Calculated properties

Q: What does r2SCAN+U give for CuO6Y3 (P-1, No. 2)?
A: The K0 is 151 GPa.

Q: What does r2SCAN+rVV10 give for Li2CdSb (Fm-3m)?
A: The mean atomic volume is 19.0 A^3/atom.

Q: What does r2SCAN meta-GGA give for the (110) Ag8Ba16O32Sc7Y surface (I4/mmm, No. 139) (remark: may be polar)?
A: The surface formation energy is 1.06 J m-2.

Q: What does r2SCAN+rVV10 give for BaCuS3Sc (Cmcm, No. 63)?
A: The density is 4.49 g/cm^3, the decomposition energy ΔEd (compound minus competing phases) is -72 meV atom⁻¹ and the cohesive energy is 5.21 eV atom⁻¹.

Q: What does NEVPT2 give for GaInO3 II?
A: The ⁴A2→⁴T2 transition energy of Cr³⁺ is 1.936 eV and the ⁴A2→⁴T1(F) transition energy of Cr³⁺ is 2.93 eV.

Q: What does r2SCAN meta-GGA give for 6H hexagonal perovskite Ba3O9SrTa2?
A: The density is 6.74 g/cm^3, the decomposition energy ΔEd (compound minus competing phases) is -20 meV atom⁻¹ and the cohesive energy is 6.57 eV atom⁻¹.

Q: What does r2SCAN meta-GGA give for the (001) CuPd2Zr surface (Pmmn, No. 59)?
A: The surface formation energy is 1.50 J m-2.

Experimentally, Sr2Si3 (phase not stated) has a density of 3.197 g/cm³ (X-ray).
Q: What does r2SCAN meta-GGA give for Sr2Si3 (Cmcm)?
A: The density is 3.50 g/cm^3, the decomposition energy ΔEd (compound minus competing phases) is 22 meV atom⁻¹, the cohesive energy is 3.97 eV atom⁻¹ and the N(EF) is 0.42 per eV per atom.